Computed values

r2SCAN+rVV10 gives C8H16F4O2Te (space group No. 2) a number of electrons in occupied 2p states per C atom of 2.9, a centre of gravity of the occupied C 2p states with respect to the top of the valence band of -4.19 eV, a number of electrons in occupied 1s states per H atom of 0.7, a centre of gravity of the occupied H 1s states with respect to the top of the valence band of -4.59 eV, a number of electrons in occupied 2p states per O atom of 4.4 and a centre of gravity of the occupied O 2p states with respect to the top of the valence band of -3.55 eV. r2SCAN+rVV10 gives C20H20N2O8 (space group No. 2) a number of electrons in occupied 2p states per N atom of 3.5 and a centre of gravity of the occupied N 2p states with respect to the top of the valence band of -6.09 eV. r²SCAN gives Co3Ga2Al (space group No. 123) a number of electrons in occupied 3d states per Co atom of 8.0, an occupied Co 3d band center relative to the Fermi level of -1.82 eV, a number of electrons in occupied 4s states per Ga atom of 1.0, an occupied Ga 4s band center relative to the Fermi level of -7.80 eV, a number of electrons in occupied 4p states per Ga atom of 2.4 and an occupied Ga 4p band center relative to the Fermi level of -4.60 eV. r2SCAN+rVV10 gives C11H20Cl2GeN2 (space group No. 9) a number of electrons in occupied 2p states per N atom of 3.2, a centre of gravity of the occupied N 2p states with respect to the top of the valence band of -6.01 eV, a number of electrons in occupied 1s states per H atom of 0.7, a centre of gravity of the occupied H 1s states with respect to the top of the valence band of -4.78 eV, a number of electrons in occupied 4s states per Ge atom of 1.7 and a centre of gravity of the occupied Ge 4s states with respect to the top of the valence band of -5.24 eV.